Crystal	Symmetry	System	Theory	Remark	Result	measured
Gd2S3-type Y2O3	Pnma	(001) surface, 19.2 Å film	r2SCAN meta-GGA	-	calculated band gap Eg 2.81 eV	bulk Y2O3 (Ia-3): band gap 5.6 eV (approximate value)
TaV2N (tantalum vanadium nitride)	C2/m	(010) surface plane, 4.4 Å film	r2SCAN meta-GGA	-	surface formation energy 2.43 J/m2	-
VIr3 intermetallic	Pm-3m	-	vdW-DF-cx	-	DOS within ~0.4 eV of EF 0.641 states/eV per atom	-
PdAl2 intermetallic	Fm-3m	-	DFT (PBEsol)	-	DOS within ~0.4 eV of EF 0.396 states/eV per atom	-
MgHfBi intermetallic	I4/mmm	Mo atom occupying a Hf lattice site, 1 in 10	HSE12	-	DOS within ~0.4 eV of EF 0.316 states/eV per atom	-
Hf6C3N2O	C2/m	(100) surface plane, 20.5 Å film	r2SCAN+rVV10	-	E_vac − EF 2.44 eV	-
CePd2Si2 (cerium palladium silicide)	-	(100)-oriented film, about 8 Å thick, with Sr for the outermost Ce	r2SCAN meta-GGA	-	net spin moment 0.07 Bohr magnetons per atom	-
ScZnGaO4 (scandium zinc gallium oxide)	R3m	N atom occupying an O lattice site (next to 3 Sc and 1 Zn), 1 in 16	DFT (PBEsol)	-	cell spin magnetic moment 1 μ_B; largest atomic spin magnetic moment 0.473 μ_B	-
Zr4C2SbS	P-6m2	(11-20) surface plane, 8.5 Å film	r2SCAN+SOC	-	DOS within ~0.2 eV of EF 0.497 states/eV per atom	-
Nb3B4 (niobium boride)	Immm	(100) surface plane, 4.7 Å film	r2SCAN+SOC	-	DOS within ~0.2 eV of EF 0.416 states/eV per atom	-
Zr2RuGe2 (zirconium ruthenium germanide)	P4/mbm	-	r2SCAN meta-GGA	-	DOS within ~0.2 eV of EF 0.317 states/eV per atom	-
Ta11Nb intermetallic	C2/m	-	HSE06 hybrid DFT	-	DOS within ~0.4 eV of EF 1.107 states/eV per atom	-
Nb2WSi3Ge3	C2	-	HSE06 hybrid DFT	-	DOS within ~0.4 eV of EF 0.230 states/eV per atom; arithmetic mean of the Voigt and Reuss shear moduli 148.9 GPa; E_VRH 354.5 GPa; Γ-point frequency of the computational cell's topmost phonon branch 381.4 1/cm; mixing energy relative to Nb2WSi6 and Nb2WGe6 in the C222 structure 24.74 meV atom⁻¹; Poisson's ratio νH in the Hill approximation 0.190	-
InRhF6 (indium rhodium fluoride)	R-3	Ru atom occupying a Rh lattice site, 1 in 4	DFT (PBEsol)	-	substitution energy 0.04 eV	-
Ba2GeP2	P2_1/c	B atom occupying a Ge lattice site, 1 in 8	B1WC	doubtful	calculated widest gap in the density of states around EF 0.654 eV; calculated energy gap between occupied and unoccupied states 0.654 eV	-
CuIn2 intermetallic	I4_1/acd	-	r2SCAN+D3(BJ)	-	DOS within ~0.4 eV of EF 0.275 states/eV per atom	-
BiNiF6 (bismuth nickel fluoride)	R-3	As atom occupying a Bi lattice site, 1 in 4	DFT (PBEsol)	doubtful	cell spin magnetic moment 5.705 μ_B	-
HfZr3Zn2In5 intermetallic	Pm	-	rVV10	-	DOS within ~0.4 eV of EF 0.471 states/eV per atom	-
LaRh2Si2N	I4/mmm	(100) surface, 8.0 Å film	r2SCAN meta-GGA	-	E_vac − EF 3.97 eV	-
Ca2MgCoRh intermetallic	C2/c	-	DFT (PBEsol)	-	net spin moment 0.22 Bohr magnetons per atom	-
HfPd6In intermetallic	P4/mmm	neutral Pd-on-Hf antisite, 32-atom cell, from the pure elements	MACE-MPA-0 (machine-learned potential)	-	formation energy E_f 3.74 eV	-
Sc4Pd2AgIn intermetallic	R-3m	neutral Sc-on-In antisite, 32-atom cell	r2SCAN meta-GGA	doubtful: the result may have an error that comes from the set-up or the analysis	average outward displacement of the defect's nearest neighbors -0.048 Å	-
Ga2Al2Te3Se3	P1	-	HSE06 hybrid DFT	-	ΔHf -0.64 eV atom⁻¹	-
LiRhSe2 (lithium rhodium selenide)	P-3m1	neutral Ar interstitial defect, 36-atom cell, from the pure elements	PET-MAD-S 1.6 (machine-learned potential)	-	formation energy E_f 4.63 eV	-
Ga5Al3N6As2	P3m1	Ge atom occupying an As lattice site (next to 4 Ga), 1 in 6	DFT (PBEsol)	doubtful	substitution energy 0.07 eV	-
AuAg2S2 (gold silver sulfide)	I4/mmm	-	MACE-MPA-0 (machine-learned potential)	-	elastic tensor component C44 1.71 GPa; Poisson's ratio νH in the Hill approximation 0.392	-
RbReO4	I41/a	(001) surface, 6.5 Å film	BEEF-vdW	-	electron affinity χ 3.27 eV	-
MgTi2C	R-3m	Si substituting for C, 1 in 7	optB88-vdW	-	DOS within ~0.4 eV of EF 0.631 states/eV per atom	-
Hf2Pt9Bi intermetallic	P4/mmm	neutral Pt-on-Hf antisite, 24-atom cell, from the pure elements	SevenNet-l3i5 (machine-learned potential)	-	formation energy E_f 4.51 eV	-
CuAsF5	C2/c	-	SevenNet-0+D3(BJ) (machine-learned potential)	not the ground state	ΔHf -1.76 eV atom⁻¹	-
silicon monotelluride (SiTe)	R-3m	free-standing 2D crystal, 2 layers	rVV10	-	cleavage energy 0.40 J/m2	-
La9In3C2 (lanthanum indium carbide)	P-3m1	-	HSE06 hybrid DFT	-	DOS within ~0.4 eV of EF 0.596 states/eV per atom	-